Computed values

bare W(110), reaction [C4H9S]* + Hf(OiPr)4 → OiPr* + [C4H9S]Hf(OiPr)3 (Hf(OiPr)4 = tetraisopropoxohafnium) at a full inhibitor layer of butanethiol (bound by BuSH → C4H9S* + ½ H2; 6.1 per nm²), 1.48 nm² cell | rev-vdW-DF2//r2SCAN+rVV10 (remark: not checked against measurements; a surface atom is drawn up, over an unknown barrier; an inhibitor lifts off the surface, over an unknown barrier; from a constrained structure, not a true saddle) | TS energy relative to separated reactants: 9.32 eV | activation energy E_a referenced to the adsorbed state: 9.97 eV
bare Cu(111) versus amorphous HfO2 with 6.7 OH per nm², initial uptake of tetraisopropoxohafnium with no inhibitor, precursor at 10 Pa | transition-state theory on rev-vdW-DF2//r2SCAN+rVV10 (no better than guessing on published processes) (remark: this method missed its lab check on sticking probabilities; first steps on ideal surfaces, not a film's selectivity; one patch of a glass that a learned potential made; the limits are for a further step that takes 1 s or no time; this approach missed its lab check on selectivity; uptake on Cu(111) may be too high; uptake on HfO2 may be too high) | lower bound on the uptake rate on Cu(111) relative to that on HfO₂ at 150 °C, as log10: -1.2 | lower bound on the uptake rate on Cu(111) relative to that on HfO₂ at 250 °C, as log10: -2.4 | lower bound on the uptake rate on Cu(111) relative to that on HfO₂ at 350 °C, as log10: -3.1 | upper bound of log_10(r_Cu(111)/r_HfO₂), r = uptake rate, at 150 °C: 0.0 | upper bound of log_10(r_Cu(111)/r_HfO₂), r = uptake rate, at 250 °C: -0.7 | upper bound of log_10(r_Cu(111)/r_HfO₂), r = uptake rate, at 350 °C: -1.7
clean Pt(111), reaction [C4H7O]* + Ru(tmm)(CO)3 → [C4H7O]Ru(tmm)(CO)2* + CO (Ru(tmm)(CO)3 = tricarbonyl(trimethylenemethane)ruthenium) at a full inhibitor layer of butanal (bound by butanal → C4H7O* + ½ H2; 5.4 per nm²), 1.67 nm² periodic slab, gas held at 10 Pa | transition-state theory on r2SCAN+rVV10 (remark: not checked against measurements; from a constrained structure, not a true saddle; the reference layer relaxed to a lower form; with estimated vibrations) | log10 of the frequency factor for reaction of the adsorbed molecule in s⁻¹ at 250 °C: 11.8 | decadic logarithm of the rate coefficient in s⁻¹ for reaction out of the adsorbed state at 250 °C: -28.0
clean TiN(100), reaction [C6H13S]* + Mo(CO)6 → [C6H13S]Mo(CO)5* + CO at a full inhibitor layer of hexanethiol (bound by HexSH → C6H13S* + ½ H2; 5.6 per nm²), less one molecule per cell,, 1.78 nm² periodic slab, gas held at 10 Pa | transition-state theory on rev-vdW-DF2//r2SCAN+rVV10 (remark: not checked against measurements; a higher saddle may lie on the way; from a constrained structure, not a true saddle; with estimated vibrations) | Arrhenius activation energy for reaction from the adsorbed state (250 °C): 3.14 eV | decadic logarithm of the rate coefficient in s⁻¹ for reaction out of the adsorbed state at 250 °C: -19.7 | lg of the reactive collision probability at the surface at 250 °C: -33.0
clean Mo(110), H2 adsorbed on a full inhibitor layer of trimethoxy(phenyl)silane (bound by SiPh(OMe)3 → SiC9H13O3* + ½ H2; 1.3 per nm²), supercell area of 1.54 nm² | r2SCAN+rVV10 | adsorption-induced change in cell dipole moment, positive with the positive end outward: 0.04 e Å | adsorbate-induced work function shift: -0.06 eV | adsorption-energy ZPE correction: 0.08 eV | harmonic adsorption entropy at 250 °C and 1 bar: -107 J/(mol K)
amorphous HfO2 with 6.7 OH per nm², reaction Hf(NMe2)4 → HfC8H24N4(H)* (in which the surface's O-H bond parts, with what it took from the surface in brackets; Hf(NMe2)4 = tetrakis(dimethylamido)hafnium) at a full inhibitor layer of imidazole (bound by imidazole + OH* → C3H3N2* + H2O; 3.3 per nm²), less one molecule per cell,, 1.19 nm² cell, gas at 10 Pa | transition-state theory on HSE06-D3(BJ)//r2SCAN+rVV10 (remark: not checked against measurements; from a constrained structure, not a true saddle; one patch of a glass that a learned potential made; the product can fall back, so it assumes a further step that takes 1 s; with estimated vibrations) | log10 of net reaction events per site per second at 150 °C, disregarding competing reactions: 1.8 | log10 of net reaction events per site per second at 250 °C, disregarding competing reactions: -1.5 | log10 of net reaction events per site per second at 350 °C, disregarding competing reactions: -4.6
wurtzite CoO(0001) with 5.7 bridging OH per nm² (a model of native cobalt oxide), HfCl4 adsorbed on a full inhibitor layer of butylphosphonic acid (bound by BuPO3H2 → PC4H10O3* + H*; 2.8 per nm²), 1.40 nm² periodic slab, gas held at 10 Pa | transition-state theory on optB88-vdW//r2SCAN+rVV10 (remark: not checked against measurements; it binds more strongly between the inhibitors; this method nearly closes the oxide's gap; with estimated vibrations) | log10(θ) at adsorption-desorption equilibrium for the intact molecule, 250 °C, reactions ignored: 0.0
Ru(0001) with 1 ML of H in fcc hollow sites, reaction HfCp(NMe2)3 → Hf(C5H5)(NMe2)2* + NMe2* (HfCp(NMe2)3 = (cyclopentadienyl)tris(dimethylamido)hafnium), supercell area of 1.01 nm² | rev-vdW-DF2//r2SCAN+rVV10 (remark: r2SCAN+rVV10 missed its lab check on barriers; an approximate top, which may be no true saddle; crowded by its periodic images) | TS energy relative to separated reactants: 0.68 eV
amorphous Si3N4 with 4.3 NH2 and 4.3 NH per nm², carrying the product of N-H* + Ru(cymene)(chd) → N-Ru(cymene)(chd·H)*, H2 adsorbed, 1.16 nm² periodic slab, gas held at 10 Pa | transition-state theory on ωB97M-V//r2SCAN+rVV10 (remark: not checked against measurements; one patch of a glass that a learned potential made; the reference surface relaxed to a lower form; the slab has a lower form) | log10(θ) at adsorption-desorption equilibrium for the intact molecule, 250 °C, reactions ignored: -8.2
4H-SiC(0001), with one OH on each top Si atom, methoxo(methyl)bis(methylcyclopentadienyl)hafnium adsorbed, 0.98 nm² cell | ωB97M-V//r2SCAN+rVV10 (remark: not checked against measurements; on the hexagonally stacked one of this polytype's two terraces) | energy of molecular adsorption, with negative values meaning bound: -0.93 eV
clean Co(0001), tricarbonyl(trimethylenemethane)ruthenium adsorbed on a full inhibitor layer of butanal (bound by butanal → C4H7O* + ½ H2; 6.1 per nm²), 1.47 nm² periodic slab, gas held at 10 Pa | transition-state theory on optB88-vdW//r2SCAN+rVV10 (remark: not checked against measurements; with estimated vibrations) | log10(θ) at adsorption-desorption equilibrium for the intact molecule, 250 °C, reactions ignored: -9.6
bare Cu(110), reaction MoO2Cl2 → MoO2Cl* + Cl* at a full inhibitor layer of (dimethylamino)trimethylsilane (bound by SiMe3(NMe2) → SiC5H14N* + ½ H2; 1.9 per nm²), 1.08 nm² cell, gas at 10 Pa | transition-state theory on rev-vdW-DF2//r2SCAN+rVV10 (remark: not checked against measurements; from a constrained structure, not a true saddle; the product can fall back, so it assumes a further step that takes 1 s; the top may be a constrained point on the way into the layer; with estimated vibrations) | log10 of net reaction events per site per second at 250 °C, disregarding competing reactions: -2.6 | log10 of net reaction events per site per second at 400 °C, disregarding competing reactions: -3.2 | log10 of net reaction events per site per second at 550 °C, disregarding competing reactions: -5.0
OH-terminated a-MoO₃ (4.1 OH/nm²) as a model for molybdenum native oxide, reaction MoCl5 → MoCl4* + Cl* at a full inhibitor layer of (dimethylamino)trimethylsilane (bound by SiMe3(NMe2) + H* → SiC3H9* + C2H7N; 2.7 per nm²), supercell area of 1.46 nm² | rev-vdW-DF2//r2SCAN+rVV10 (remark: not checked against measurements; from a constrained structure, not a true saddle; may be too low, as electrons probably enter the slab's coarsely sampled conduction band; one patch of a glass that a learned potential made) | TS energy relative to separated reactants: 0.37 eV | activation energy E_a referenced to the adsorbed state: 0.96 eV | E_TS(inhibited) − E_TS(uninhibited), each at its best site: 1.11 eV
methyl-functionalized amorphous SiO₂ (model of SiOCH) with 2.8 Si-CH₃/nm² and 1.4 OH/nm², reaction O-[C3H9Si]* + Si(NCO)4 → O-Si(NCO)3* + [C3H9Si]NCO at a full inhibitor layer of (dimethylamino)trimethylsilane (bound by SiMe3(NMe2) + H* → SiC3H9* + C2H7N; 0.7 per nm²), supercell area of 1.45 nm² | r2SCAN+rVV10 (remark: one patch of a glass that a learned potential made; the slab may have a lower form) | q_B(reacting O, TS) from Bader charge analysis: -1.65 e | q_B(reacting N, TS) from Bader charge analysis: -1.77 e
a-Al₂O₃ (7.2 OH nm⁻²) holding the O-Ru(C₅H₅)* left by the reaction of bis(cyclopentadienyl)ruthenium with O-H*, which releases cyclopentadiene, reaction Ru(C5H5)* + H2 → RuH(C5H5)* + H* (with that H on an atom that held the fragment), 1.11 nm² periodic slab, gas held at 10 Pa | transition-state theory on ωB97M-V//r2SCAN+rVV10 (remark: not checked against measurements; one patch of a glass that a learned potential made; the slab has a lower form) | log10 of the rate constant of the reverse reaction in s⁻¹ at 250 °C: 6.6
Cl-terminated Si₀.₅Ge₀.₅(100)-(2×1) (one Cl per dimer atom), reaction Cl* + Si3H8 → H* + SiH(SiH3)2Cl, 1.22 nm² periodic slab, gas held at 10 Pa | transition-state theory on ωB97M-V//r2SCAN+rVV10 (remark: r2SCAN+rVV10 missed its lab check on sticking probabilities; one random arrangement of the alloy) | Arrhenius activation energy for reaction from the adsorbed state (250 °C): 1.34 eV | decadic logarithm of the rate coefficient in s⁻¹ for reaction out of the adsorbed state at 250 °C: -2.1 | log10 of the rate constant of the reverse reaction in s⁻¹ at 250 °C: -4.4 | lg of the reactive collision probability at the surface at 250 °C: -15.6